TaFeAs [F-43m] (temperature: 300) was studied in r²SCAN, where its c-axis κ_lat at room temperature from first-principles Boltzmann transport (r²SCAN) equals 28.19 W/mK. Measurements on MgO (Fm-3m) find a thermal conductivity of 37 W/(m K) (magnesia, 298 K). Within r²SCAN, cubic magnesium oxide MgO [Fm-3m] (temperature: 300) is found to have a c-axis κ_lat at room temperature from first-principles Boltzmann transport (r²SCAN) of 58.16 W/mK. rhombohedral Co3RhSn3Ge3Te6 [R-3] (temperature: 300) was studied in r²SCAN, where its c-axis κ_lat at room temperature from first-principles Boltzmann transport (r²SCAN) equals 3.71 W/mK. Within r²SCAN, CdTe2 [Pa-3] (temperature: 300) is found to have a c-axis κ_lat at room temperature from first-principles Boltzmann transport (r²SCAN) of 0.71 W/mK. tetragonal BeAl2SiN4 [I-4] (temperature: 300, grain: 20) was studied in r²SCAN, where its c-axis κ_lat at room temperature from first-principles Boltzmann transport (r²SCAN) equals 123.21 W/mK. Sn3TeSe2 [Pnma] (temperature: 300) was studied in r2SCAN+rVV10, where its c-axis κ_lat at room temperature from first-principles Boltzmann transport (r²SCAN) equals 0.84 W/mK. Within r²SCAN, GaGe6As [I-42m] (temperature: 300) is found to have a c-axis κ_lat at room temperature from first-principles Boltzmann transport (r²SCAN) of 33.31 W/mK and a r2SCAN gain in phonon thermal conductivity at room temperature with all elements monoisotopic of 7.9 %. Within r2SCAN+D4, hexagonal MoSeS [P-6m2] (temperature: 300) is found to have a c-axis κ_lat at room temperature from first-principles Boltzmann transport (r²SCAN) of 1.15 W/mK.